Simulation summary

F6 I2 Na3 Ta1 [#147], (0001) surface by r²SCAN+rVV10 → surface energy 0.31 J m-2
Pd1 Ru1 Y2 [#225], (111) surface by PBE → surface energy 1.32 J m-2
Ba1 Li1 Pt1 [#62], (001) surface by r²SCAN → surface energy 0.59 J m-2
Zr2TeO6 [C2/c], (001) surface by r²SCAN+rVV10 → surface energy 0.60 J m-2
Nb1 P1 Se1 [#71], (011) surface by PBE → surface energy 0.34 J m-2
Ba2PdAu [Fm-3m], (110) surface by r²SCAN → surface energy 0.51 J m-2
Ca1 Ge3 Th1 [#115], (001) surface by r²SCAN → surface energy 0.48 J m-2
BaTiO<sub>3</sub> (barium metatitanate) [#57], (101) surface by r²SCAN+rVV10 (remark: perhaps lowered by a distortion) → surface energy 0.85 J m-2
LuIn3 [Pm-3m], (110) surface by PBE → surface energy 0.74 J m-2
Ba3 Cl2 Mg1 S3 [#62], (100) surface by r²SCAN+rVV10 → surface energy 0.52 J m-2
Ag1 As1 Ba1 [#194], (10-12) surface by PBE → surface energy 0.53 J m-2
ZnSe (zinc monoselenide) [#129], (001) surface by r²SCAN+rVV10 → surface energy 0.16 J m-2 [lab value: ZnSe (F-43m): surface energy = 0.6 J/m² ((110) face, fracture energy, fracture experiments)]